formula; space group; case; functional; result; measured
thortveitite-type calcium pyroarsenate; C2/m; -; r²SCAN; "D_calc 3.59 g/cm3; energy relative to competing phases 9 meV atom⁻¹; atomization energy per atom 4.98 eV atom⁻¹"; -
barium chromate; I4₁/a; -; r2SCAN+rVV10; "D_calc 4.56 g/cm3; energy relative to competing phases 31 meV atom⁻¹; atomization energy per atom 5.47 eV atom⁻¹"; BaCrO4 (hashemite, Pnma): density 4.5 g/cm³
Cu2 Mg1 Si1 Te4; I-42m; -; r2SCAN+rVV10; "D_calc 5.22 g/cm3; energy relative to competing phases 25 meV atom⁻¹; atomization energy per atom 3.41 eV atom⁻¹"; -
C5 Nb1 Ta2 Ti2; R3m; -; r²SCAN; "D_calc 9.41 g/cm3; atomization energy per atom 7.79 eV atom⁻¹; DOS at E_F 0.29 per eV per atom"; -
ScPdAg2; I4/mmm; -; r²SCAN; "D_calc 8.93 g/cm3; energy relative to competing phases 2 meV atom⁻¹; atomization energy per atom 3.93 eV atom⁻¹; DOS at E_F 0.41 per eV per atom"; -
PbSeO3; P21/m; -; optB86b-vdW; "D_calc 6.98 g/cm3; energy relative to competing phases -60 meV atom⁻¹"; density 7.12 g/cm³ (molybdomenite, calculated from X-ray cell)
Li2UO4; Pnma; -; r²SCAN; "D_calc 6.44 g/cm3; energy relative to competing phases -48 meV atom⁻¹; atomization energy per atom 5.77 eV atom⁻¹"; -
Ga7 Pt8 Sn8 Tc1; F-43m; no spin; r²SCAN; "D_calc 10.80 g/cm3; atomization energy per atom 4.53 eV atom⁻¹; DOS at E_F 0.315 per eV per atom"; -
Cu2 Sn1 Te4 Tl2; Ibam; -; r²SCAN; "D_calc 6.97 g/cm3; energy relative to competing phases 48 meV atom⁻¹; atomization energy per atom 2.90 eV atom⁻¹; DOS at E_F 0.21 per eV per atom"; -
FeB2; Pnma; -; r²SCAN; "D_calc 6.06 g/cm3; energy relative to competing phases 40 meV atom⁻¹; atomization energy per atom 5.82 eV atom⁻¹"; -
N27 Sc18 V1 Y8; C2/m; -; r2SCANh; "D_calc 4.91 g/cm3; energy relative to competing phases 63 meV atom⁻¹"; -
Cu2 Li5 Si2; P-3m1; -; r²SCAN; "D_calc 3.01 g/cm3; energy relative to competing phases -19 meV atom⁻¹; atomization energy per atom 3.06 eV atom⁻¹; DOS at E_F 0.13 per eV per atom"; -
MnTe2; Pnnm; -; r²SCAN; "D_calc 6.02 g/cm3; energy relative to competing phases 26 meV atom⁻¹; atomization energy per atom 2.97 eV atom⁻¹; DOS at E_F 0.15 per eV per atom"; MnTe2 (Pa-3): density 6.15 g/cm³ (from lattice constant)
Dy2 Ru1 Si2; C2/m; -; r²SCAN; "D_calc 8.17 g/cm3; energy relative to competing phases -6 meV atom⁻¹; DOS at E_F 0.48 per eV per atom"; -
Cu1 La1 Sb2; P4/nmm; -; r2SCAN+rVV10; "D_calc 7.49 g/cm3; energy relative to competing phases -15 meV atom⁻¹; atomization energy per atom 4.33 eV atom⁻¹; DOS at E_F 0.35 per eV per atom"; -
C1 Ho3 O2; C2/c; -; r²SCAN; "D_calc 10.44 g/cm3; energy relative to competing phases -24 meV atom⁻¹; DOS at E_F 0.18 per eV per atom"; -